Simulation summary

## F⁻-induced Si–O bond scission in the SiO2 model cluster Si(OH)2F-OSi(OH)3 in water, etchant 1 mol dm⁻³, 1 additional explicit solvent water, associative mechanism
ωB97M-V/SMD//B3LYP-D4 results
remark: this method missed its lab check; with so few waters the barrier may be far off
gas-phase electronic energy component of the Gibbs free energy of activation at 25 °C: 58.7 kJ mol⁻¹
solvation contribution to the Gibbs free energy of activation (implicit solvent, 25 °C): 15.0 kJ mol⁻¹
zero-point energy contribution to the Gibbs free energy of activation at 25 °C: -5.7 kJ mol⁻¹
thermal enthalpy contribution to the Gibbs free energy of activation at 25 °C: 0.0 kJ mol⁻¹
entropic barrier −TΔS‡ at 25 °C: -1.2 kJ mol⁻¹

## Si–O bond-breaking reaction in the etching of SiO2 by aqueous OH⁻ with N(CH3)4⁺, modeled by the Si(OSiH3)3-OSiH3 cluster, 3 extra explicit H2O, [preassociated etchant] = 1 M, associative mechanism
ωB97M-V/SMD//B3LYP-D4 results
remark: this method missed its lab check
gas-phase electronic energy component of the Gibbs free energy of activation at 25 °C: -65.3 kJ mol⁻¹
solvation contribution to the Gibbs free energy of activation (implicit solvent, 25 °C): 27.4 kJ mol⁻¹
zero-point energy contribution to the Gibbs free energy of activation at 25 °C: 15.9 kJ mol⁻¹
thermal enthalpy contribution to the Gibbs free energy of activation at 25 °C: -5.5 kJ mol⁻¹
entropic barrier −TΔS‡ at 25 °C: 76.8 kJ mol⁻¹

## aqueous cleavage of the Si-N bond of Si(OSi(OH)3)(OH)2-NHSiH3 (a cluster model of nitride with silica on it) by OH⁻ with N(CH3)4⁺, 3 extra explicit H2O, [preassociated etchant] = 1 M, associative mechanism
ωB97M-V/SMD//B3LYP-D4 results
remark: this method missed its lab check; ωB97M-V's Si-N barriers are far below those from measured etch rates
gas-phase electronic energy component of the Gibbs free energy of activation at 25 °C: 53.0 kJ mol⁻¹
solvation contribution to the Gibbs free energy of activation (implicit solvent, 25 °C): -0.5 kJ mol⁻¹
zero-point energy contribution to the Gibbs free energy of activation at 25 °C: -3.1 kJ mol⁻¹
thermal enthalpy contribution to the Gibbs free energy of activation at 25 °C: -4.9 kJ mol⁻¹
entropic barrier −TΔS‡ at 25 °C: 9.0 kJ mol⁻¹

## Si-Si cleavage reaction between F⁻(aq) and the SiH(SiH3)2-SiH3 cluster model of silicon, no additional explicit waters, 1 M etchant, associative pathway
ωB97M-V/SMD//B3LYP-D4 results
remark: this method missed its lab check; rough, as its top isn't a saddle; with so few waters the barrier may be far off
gas-phase electronic energy component of the Gibbs free energy of activation at 25 °C: 101.7 kJ mol⁻¹
solvation contribution to the Gibbs free energy of activation (implicit solvent, 25 °C): -32.7 kJ mol⁻¹
zero-point energy contribution to the Gibbs free energy of activation at 25 °C: -4.5 kJ mol⁻¹
thermal enthalpy contribution to the Gibbs free energy of activation at 25 °C: -0.1 kJ mol⁻¹
entropic barrier −TΔS‡ at 25 °C: -1.3 kJ mol⁻¹

## the aqueous cleavage of the Si-N bond of Si(NH2)3-NH2 (a cluster model of silicon nitride) by water, 6 further explicit waters, in pure water, associative path
ωB97M-V/SMD//B3LYP-D4 results
remark: this method missed its lab check; ωB97M-V's Si-N barriers are far below those from measured etch rates
gas-phase electronic energy component of the Gibbs free energy of activation at 25 °C: 77.1 kJ mol⁻¹
solvation contribution to the Gibbs free energy of activation (implicit solvent, 25 °C): -56.1 kJ mol⁻¹
zero-point energy contribution to the Gibbs free energy of activation at 25 °C: 6.6 kJ mol⁻¹
thermal enthalpy contribution to the Gibbs free energy of activation at 25 °C: -0.2 kJ mol⁻¹
entropic barrier −TΔS‡ at 25 °C: 43.6 kJ mol⁻¹

## aqueous cleavage of the Si-O bond of Si(OH)3-OC(O)CH3 (a cluster model of deposited SiO2) by HF, 1 M etchant, 3 more waters treated explicitly, associative channel
ωB97M-V/SMD//B3LYP-D4 results
remark: this method missed its lab check
gas-phase electronic energy component of the Gibbs free energy of activation at 25 °C: 1.4 kJ mol⁻¹
solvation contribution to the Gibbs free energy of activation (implicit solvent, 25 °C): -18.8 kJ mol⁻¹
zero-point energy contribution to the Gibbs free energy of activation at 25 °C: 5.2 kJ mol⁻¹
thermal enthalpy contribution to the Gibbs free energy of activation at 25 °C: -0.7 kJ mol⁻¹
entropic barrier −TΔS‡ at 25 °C: 51.9 kJ mol⁻¹

## aqueous cleavage of the Si-N bond of Si(OPO(OH)2)(OH)2-NHSiH3 (a cluster model of nitride in phosphoric acid) by H2PO4⁻, 1 M etchant, 3 more waters treated explicitly, associative channel
ωB97M-V/SMD//B3LYP-D4 results
remark: this method missed its lab check; ωB97M-V's Si-N barriers are far below those from measured etch rates
gas-phase electronic energy component of the Gibbs free energy of activation at 25 °C: 114.8 kJ mol⁻¹
solvation contribution to the Gibbs free energy of activation (implicit solvent, 25 °C): -91.6 kJ mol⁻¹
zero-point energy contribution to the Gibbs free energy of activation at 25 °C: 7.0 kJ mol⁻¹
thermal enthalpy contribution to the Gibbs free energy of activation at 25 °C: -3.2 kJ mol⁻¹
entropic barrier −TΔS‡ at 25 °C: 7.5 kJ mol⁻¹

## aqueous-phase scission of the hafnium–oxygen bond in HfF3-OHf(OH)3 (a molecular model for HfO2) by the OH⁻ ion, 3 additional explicit water molecules, 1 M etchant, hydrolysis
ωB97M-V/SMD//B3LYP-D4 results
remark: this method missed its lab check; the metal has fewer neighbors than in many solids, so may react far more easily than its film; the metal may hold too few waters; ωB97M-V's barriers on metals are below measured ones; forms with a further bridge, which can be much lower, were left out
gas-phase electronic energy component of the Gibbs free energy of activation at 25 °C: 58.8 kJ mol⁻¹
solvation contribution to the Gibbs free energy of activation (implicit solvent, 25 °C): 8.7 kJ mol⁻¹
zero-point energy contribution to the Gibbs free energy of activation at 25 °C: -0.2 kJ mol⁻¹
thermal enthalpy contribution to the Gibbs free energy of activation at 25 °C: -0.2 kJ mol⁻¹
entropic barrier −TΔS‡ at 25 °C: -0.5 kJ mol⁻¹